Calculated properties

r²SCAN gives a-Te47Ge32Se21 (remark: a learned potential made the glass) a static dielectric constant of 19.139. r²SCAN gives a-La2O3-HfO2-Al2O3 (molar ratio 51.2:45:3.9) (remark: a learned potential made the glass) a static dielectric constant of 23.531.